We ran AM05 on the neutral Ga vacancy (5-fold site) in Mg₃Ga₂O₆ (R3m) (supercell size: 33 atoms) and found that its net spin magnetisation per cell is 3 Bohr magnetons and its max. atomic spin moment ms is 0.506 Bohr magnetons. We ran OFR2 on Cu substituting for Pd in Mg2PdO4 (Cmmm) (1 in 4) and found that its net spin magnetisation per cell is 1 Bohr magnetons and its max. atomic spin moment ms is 0.383 Bohr magnetons. When a neutral Ni vacancy in NbIrNi4 (F-43m) (24-atom cell) is calculated with r2SCAN (remark: doubtful), the net spin magnetisation per cell is 6.465 Bohr magnetons. When a substitutional Zn impurity at the Hg site in spinel mercury chromite (substitution level 1/4) is calculated with r2SCAN, the net spin magnetisation per cell is 24 Bohr magnetons and the max. atomic spin moment ms is 2.918 Bohr magnetons. When a substitutional Ge impurity at the vanadium site in scheelite-type yttrium orthovanadate (I4₁/a) (12.5% Ge doping) is calculated with AM05, the net spin magnetisation per cell is 0.987 Bohr magnetons and the max. atomic spin moment ms is 0.124 Bohr magnetons. We ran HSE06 on P substituting for O (site 1 of 2) in Cu4O3 (I41/amd) (1 in 12) and found that its net spin magnetisation per cell is 3 Bohr magnetons and its max. atomic spin moment ms is 0.709 Bohr magnetons. We ran r2SCAN+D4 on Si substituting for P (10-fold site) in Cs3RbCu2P2 (Pm) (1 in 8) and found that its net spin magnetisation per cell is 1 Bohr magnetons and its max. atomic spin moment ms is 0.184 Bohr magnetons. We ran PBEsol+D3(BJ) on a substitutional Se impurity at the I site in Ba₂AgO₆I (R3̄) (substitution level 1/4) (remark: doubtful) and found that its net spin magnetisation per cell is 0.000 Bohr magnetons and its max. atomic spin moment ms is 0.000 Bohr magnetons. When the neutral Yb vacancy in YbRh₂ (Fd3̄m) (supercell size: 24 atoms) is calculated with HSEsol (remark: doubtful), the net spin magnetisation per cell is 3.99 Bohr magnetons. We ran PBEsol on a substitutional Pb impurity at the Al site (site 3 of 3) in Al₄CO₄ (aluminum tetraoxycarbide) (Cmc2₁) (3.12% Pb doping) (remark: doubtful: the cell isn't fully relaxed) and found that its net spin magnetisation per cell is 1 Bohr magnetons and its max. atomic spin moment ms is 0.271 Bohr magnetons. We ran r2SCAN+D3(BJ) on a substitutional Ca impurity at the Ti site in rutile titanium dioxide (P4₂/mnm) (substitution level 1/16) (remark: doubtful: the moment doesn't fit the electron count, so bands are partly filled on this k-mesh) and found that its net spin magnetisation per cell is 0.893 Bohr magnetons and its max. atomic spin moment ms is 0.091 Bohr magnetons. When the neutral Cd vacancy in Mg₂CdTeO₆ (R3) (supercell size: 40 atoms) is calculated with TM, the net spin magnetisation per cell is 2 Bohr magnetons and the max. atomic spin moment ms is 0.333 Bohr magnetons. When the neutral O vacancy in La₃YO₆ (P6̄m2) (supercell size: 30 atoms) is calculated with r2SCAN (remark: doubtful: the moment doesn't fit the electron count, so bands are partly filled on this k-mesh), the net spin magnetisation per cell is 0.979 Bohr magnetons and the max. atomic spin moment ms is 0.046 Bohr magnetons. When the neutral I vacancy in TiClI₂ (Cmcm) (supercell size: 32 atoms) is calculated with vdW-DF2 (remark: doubtful: the moment doesn't fit the electron count, so bands are partly filled on this k-mesh), the net spin magnetisation per cell is 3.405 Bohr magnetons and the max. atomic spin moment ms is 0.675 Bohr magnetons. When a substitutional Zr impurity at the Y site in YAG (YAG) (substitution level 1/12) is calculated with TM, the net spin magnetisation per cell is 1 Bohr magnetons and the max. atomic spin moment ms is 0.544 Bohr magnetons. We ran HSE06 on O substituting for F in CaF2 (Fm-3m) (3.12% O) and found that its net spin magnetisation per cell is 1 Bohr magnetons and its max. atomic spin moment ms is 0.748 Bohr magnetons. When Na substituting for Hf in cotunnite HfO2 (Pnma) (1 in 8) is calculated with r2SCAN, the net spin magnetisation per cell is 3 Bohr magnetons and the max. atomic spin moment ms is 0.697 Bohr magnetons. When a substitutional Cu impurity at the Co site in Ba₂CoSi₂O₇ (P4̄2₁m) (substitution level 1/4) is calculated with r2SCAN+rVV10, the net spin magnetisation per cell is 10 Bohr magnetons and the max. atomic spin moment ms is 2.577 Bohr magnetons. When a substitutional Mn impurity at the Co site in TlCoB₂O₆ (R3̄) (substitution level 1/4) is calculated with PBEsol (remark: doubtful: the cells may be in different spin or electronic states, so their differences needn't come from the stated change), the net spin magnetisation per cell is 14 Bohr magnetons and the max. atomic spin moment ms is 2.834 Bohr magnetons. We ran SOGGA11 on a neutral Mg vacancy (next to 3 S and 1 Se) in Mg2Zn3S4Se (Cm) (30-atom cell) (remark: doubtful) and found that its net spin magnetisation per cell is 0.001 Bohr magnetons. When Ti substituting for Cu in chalcostibite CuSbS2 (Pnma) (25% Ti) is calculated with PBEsol (remark: doubtful), the net spin magnetisation per cell is 0.405 Bohr magnetons and the max. atomic spin moment ms is 0.218 Bohr magnetons. When a substitutional Bi impurity at the Te site (site 1 of 2) in CsLaTe₂ (R3m) (substitution level 1/14) is calculated with PBEsol, the net spin magnetisation per cell is 1 Bohr magnetons and the max. atomic spin moment ms is 0.371 Bohr magnetons. When a substitutional Ga impurity at the Ge site in BaB₂GeO₆ (R3̄) (substitution level 1/7) is calculated with r2SCAN+rVV10, the net spin magnetisation per cell is 1 Bohr magnetons and the max. atomic spin moment ms is 0.065 Bohr magnetons. When neutral H in an interstitial position in cubic cesium manganese chloride (supercell size: 30 atoms) is calculated with PBEsol, the net spin magnetisation per cell is 1 Bohr magnetons and the max. atomic spin moment ms is 4.303 Bohr magnetons.